Compound	Case	Functional	Remark	Energy of the initial state relative to the neutral dangling bond alone and H2S in the gas [eV]
near-interface Si dangling bond with three Si back-bonds at HfO2/Si(001)	0.7 Å into the Si from interface 2, the lower (001) face of Si against HfO2, total charge 0, reaction: Si• + H2S → Si-SH + H	DFT (r2SCAN)	one path at one site in one model; the released atom ends up bonded, not free; the reactants have a lower arrangement; not checked against measurements	0.21